Within r2SCAN+U, NaTi3F10 [#43] is found to have a mean Bader charge (Na) of 0.92 e, a mean Bader charge (Ti) of 2.23 e and a mean Bader charge (F) of -0.76 e.